| formula | space group | system | theory | remark | result |
|---|---|---|---|---|---|
| Pd2Au5Ag2 | C2/m | - | EAM (force field) | - | G_Hill 35.36 GPa; aggregate Young's modulus Y (VRH) 98.83 GPa; Poisson's ratio νH in the Hill approximation 0.398; polycrystalline longitudinal elastic wave velocity vl 3.608 km s⁻¹; vt (polycrystal) 1.488 km s⁻¹; Debye temperature from elastic constants 197.6 K |
| C2N3Ta4W | P3m1, trigonal | neutral carbon interstitial, vs. pure elements, 40 atoms/cell | r²SCAN+SOC | doubtful: it includes the strain energy of another functional's geometry | formation energy E_f 5.5 eV |
| BiP3S4Y4 | I-42m, tetragonal | - | PET-OMat-S (machine-learned potential) | - | volume per atom 21 Å3/atom |
| Ga3LaZn | P2_1/m, monoclinic | - | PET-OMat-S (machine-learned potential) | - | lowest Γ-point phonon frequency excluding acoustic modes (imaginary reported as negative) 50.45 cm^-1 |
| IrRh (001) | Pmmn, orthorhombic | 10.8 Å thick | LDA | - | theoretical E_gap 0.0 eV |
| HfN2Nb | P-6m2, hexagonal | - | HSE12s | - | N(E) within ~0.4 eV of EF 0.243 states/eV per atom |
| Hf3IrRu2 (101) | P4/mmm, tetragonal | 9.2 Å thick | r²SCAN+SOC | - | electron work function 3.5 eV |
| NbNiO4 (001) | C2/m, monoclinic | 6.1 Å thick | HSE | - | net magnetization 0.2 μ_B/atom |
| Pt2Th (100) | I4/mmm, tetragonal | 8.3 Å thick | r²SCAN | - | mean nearest-neighbor separation 2.843 Å; film thickness t from the outermost nuclear positions 6.246 Å; closest atom–atom distance 2.785 Å |
| F2OPt | Pca2_1, orthorhombic | - | r²SCAN | - | theoretical minimum direct energy gap 1.048 eV |
| Ag2CuPS4 (100) | I-4, tetragonal | 13.8 Å thick | r²SCAN | - | theoretical E_gap 1.8 eV |
| Cu2O8Ti3 | C2/m, monoclinic | neutral lithium at an interstitial site, vs. pure elements, 26 atoms/cell | WC | not the ground state; doubtful: it includes the strain energy of another functional's geometry | formation energy E_f -3.7 eV |
| ordered ZrSe0.5TeS0.5 | Cm, monoclinic | - | r²SCAN+D3(BJ) | - | theoretical density 5.423 g cm⁻³; mean nearest-neighbor separation 2.688 Å; unit-cell parameter a 13.04 Å; b lattice parameter 7.712 Å; c-axis length 9.218 Å; cell angle beta (conventional cell) 133.5 ° |
| S3Sr2Zn | Pnma, orthorhombic | substitutional arsenic impurity at the sulfur site (site 2 of 3), 1 out of 24 | r²SCAN | - | ΔE_sub 3.2 eV |
| IrRhSi2Zn4 | P-6m2, hexagonal | - | HSE | - | theoretical E_gap 0.0 eV |
| MgMn2O8 | P-3m1 | sheet, 3 layers | mTASK | - | electron affinity χ 6.5 eV |
| AlInLa | P-6m2, hexagonal | neutral aluminum-on-lanthanum antisite defect, 36-atom simulation cell | r²SCAN | - | N(E) within ~0.4 eV of EF 0.440 states/eV per atom |
| As4BGa2In (010) | Cm, monoclinic | 5.9 Å thick | HSE | - | theoretical minimum direct energy gap 0.784 eV |
| ordered NpAs0.25P0.75 | Im-3m, cubic | - | r²SCAN | - | theoretical E_gap 0.0 eV |
| Pb2U (100) | Cmmm, orthorhombic | 9.0 Å thick | LDA | doubtful: it includes the strain energy of another functional's geometry | surface energy γ 0.7 J m-2 |
| C6Ta3Ti2W | P-1, triclinic | - | HSE | - | N(E) within ~0.4 eV of EF 0.278 states/eV per atom |
| Co3Fe2Pd3 | P3m1, trigonal | substitutional lithium impurity at the palladium site (next to 6 Co and 6 Pd), dopant: Li, 16.7% | PBEsol+DMFT | - | largest screened d-shell local moment in the paramagnetic phase 2.446 Bohr magnetons; largest instantaneous d-shell magnetic moment 2.731 Bohr magnetons |
| BeTe2Zn (11-20) | P3m1, trigonal | 10.3 Å thick | GGA-PBEsol | - | surface energy γ 0.3 J m-2 |
| GaInTe3 (100) | C2, monoclinic | 6.4 Å thick | HISS+SOC | - | theoretical minimum direct energy gap 1.305 eV |